Simulation summary

LaTaO4 (lanthanum tantalate) (C2/c, no. 15) / first-order quasi-harmonic phonons in HSE06 (with r²SCAN's k-mesh correction) / fraction of the positive contribution to thermal expansion canceled by modes with negative Grüneisen parameters at 300 K (HSE06) 0.00 % / HSE06 a-axis CTE at 300 K -0.6 10⁻⁶/K / b-axis CTE (HSE06, 300 K) 15.6 10⁻⁶/K / HSE06 αc at 300 K 13.7 10⁻⁶/K / minimum principal thermal expansivity at 300 K calculated with HSE06 -7.0 10⁻⁶/K / maximum linear thermal expansion coefficient over all directions at 300 K (HSE06) 22.7 10⁻⁶/K [observed: LaTaO4 (layered perovskite): linear thermal expansion coefficient 5.33 10⁻⁶/K (dilatometry)]
SrCu4Zn2 (P21/c, no. 14) / first-order quasi-harmonic phonons in HSE06 (with r²SCAN's k-mesh correction) / fraction of the positive contribution to thermal expansion canceled by modes with negative Grüneisen parameters at 300 K (HSE06) 0.00 %
Ag9Zn2Si2 (I-43m, no. 217) / first-order quasi-harmonic phonons in HSE06 (with r²SCAN's k-mesh correction) / fraction of the positive contribution to thermal expansion canceled by modes with negative Grüneisen parameters at 300 K (HSE06) 0.00 %